* GaSb<sub>3</sub>STe<sub>5</sub> (space group R3m), P = 2 GPa: r2SCAN+rVV10 (remark: without LO-TO splitting) highest-frequency Γ mode without LO–TO splitting 224 1/cm
* RbTcF<sub>6</sub> (space group Fm-3m), +2% (110) biaxial strain: WC (remark: without LO-TO splitting) highest-frequency Γ mode without LO–TO splitting 656 1/cm
* AlSnTe<sub>3</sub> (space group P-31m), -2% (0001) biaxial strain: rVV10 (remark: without LO-TO splitting) highest-frequency Γ mode without LO–TO splitting 264 1/cm
* tetragonal Na2PSe4Tl (space group I-42m, No. 121), at 6 GPa: PET-OMat-S (machine-learned potential) (remark: without LO-TO splitting) highest-frequency Γ mode without LO–TO splitting 423 1/cm
* half-Heusler HfPtGe (space group F-43m), [001] axis strained uniaxially by +1.2%: HSE06 (remark: without LO-TO splitting) highest-frequency Γ mode without LO–TO splitting 186 1/cm
* V<sub>2</sub>RhC (space group R-3m): PBEsol (remark: without LO-TO splitting) highest-frequency Γ mode without LO–TO splitting 736 1/cm
* LaYPtRh (space group Amm2): PET-MAD-S 1.6 (machine-learned potential) (remark: without LO-TO splitting) highest-frequency Γ mode without LO–TO splitting 148 1/cm
* Cu4Hg2SiGeS8 (space group Pm), +1% uniaxial strain along [100]: PBEsol (remark: without LO-TO splitting) highest-frequency Γ mode without LO–TO splitting 492 1/cm
* Mn3Si4 (space group I4/mmm): HSE06 (remark: without LO-TO splitting) highest-frequency Γ mode without LO–TO splitting 526 1/cm
* SbGaSO6 (space group P312): MACE-MPA-0 (machine-learned potential) (remark: without LO-TO splitting) highest-frequency Γ mode without LO–TO splitting 662 1/cm
* MgPtPd<sub>2</sub> (space group P4/mmm), +2% (001) biaxial strain: PBEsol (remark: without LO-TO splitting) highest-frequency Γ mode without LO–TO splitting 271 1/cm
* LaAg<sub>2</sub>Ga<sub>2</sub> (space group I4/mmm): HSE06 (remark: without LO-TO splitting) highest-frequency Γ mode without LO–TO splitting 220 1/cm